First-principles data

crystal  symmetry  system  theory  remark  result
hexagonal La2O3  P-3m1  (0001) surface, 18.5 Å thick  DFT (LDA)  doubtful: it includes the strain energy of another functional's geometry  γ_surf 1.00 J m-2
monoclinic VMoS3Te  Pm  -  PBE+D3(BJ)  -  lattice constant a 5.597 Å; lattice parameter b 3.212 Å; lattice constant c 12.39 Å; ρ 5.524 g/cc; average distance from each atom to its closest neighbor 2.406 Å; conventional-cell β 90.69 °